Simulation summary

Cs3ScSb2 (No. 72) by r²SCAN+rVV10 shifted to the HSE06 gap => index of refraction along a at a wavelength of 589 nm 3.36, refractive index for 589 nm light polarised parallel to the b-axis 3.34, real part of the refractive index for E ∥ c at 589 nm 3.13